| Crystal | Space group | System | Functional | Calculated VBM–CBM gap [eV] |
|---|---|---|---|---|
| Ir8V | I4/mmm, No. 139 | (100) surface, 8.1 Å thin film | HSEsol | 0.00 |